When monoclinic vanadium dioxide (space group C2/m) is calculated with r2SCAN+U, the vanadium electric field gradient (Vzz) is 4.57 ×10²¹ V/m², the asymmetry parameter η of the V EFG tensor is 0.41, the unsigned quadrupole coupling constant (QCC) of V is 5.74 MHz and the frequency of the uppermost V NQR line is 1.21 MHz. We ran r2SCAN+U on 2H-silver ferrite and found that its mean atoms-in-molecules (AIM) basin volume for Ag is 18.4 Å3, its mean atoms-in-molecules (AIM) basin volume for Fe is 7.6 Å3 and its mean atoms-in-molecules (AIM) basin volume for O is 12.0 Å3. When monoclinic potassium platinum aluminum oxide KPt3AlO8 (space group Cm) is calculated with DFT-r2SCAN, the 2p-projected electron count per O site in the occupied bands is 4.9 and the O 2p-band center vs. VBM (occupied states) is -4.14 eV. We ran DFT-r2SCAN on scheelite-type rubidium pertechnetate and found that its unsigned quadrupole coupling constant (QCC) of Tc is 3.42 MHz, its frequency of the uppermost Tc NQR line is 0.571 MHz, its oxygen electric field gradient (Vzz) is 3.55 ×10²¹ V/m², its asymmetry parameter η of the O EFG tensor is 0.11, its unsigned quadrupole coupling constant (QCC) of O is 2.20 MHz and its frequency of the uppermost O NQR line is 0.658 MHz. We ran r2SCAN+U on AcFe3(BO3)4 (space group R32) and found that its iron electric field gradient (Vzz) is 1.40 ×10²¹ V/m², its asymmetry parameter η of the Fe EFG tensor is 0.65, its actinium electric field gradient (Vzz) is -16.1 ×10²¹ V/m² and its asymmetry parameter η of the Ac EFG tensor is 0.00. When monoclinic magnesium ferrite (space group C2/m) is calculated with DFT-HSE06, the calculated band gap is 3.53 eV. When triclinic magnesium titanium vanadium nitride Mg3Ti2VN6 (space group P-1) is calculated with DFT-r2SCAN, the shear modulus of elasticity is 156 GPa, the Young's modulus is 367 GPa, the Poisson's ratio ν is 0.17, the ρ_calc is 4.35 g/cm3, the modulus of hydrostatic compression is 188 GPa and the A^U is 0.19. When hexagonal Zr3Ti3GeSi2 (space group P-62m) is calculated with DFT-r2SCAN, the zirconium electric field gradient (Vzz) is 1.49 ×10²¹ V/m², the asymmetry parameter η of the Zr EFG tensor is 0.75, the unsigned quadrupole coupling constant (QCC) of Zr is 6.34 MHz, the frequency of the uppermost Zr NQR line is 1.75 MHz, the titanium electric field gradient (Vzz) is 1.95 ×10²¹ V/m² and the asymmetry parameter η of the Ti EFG tensor is 0.77.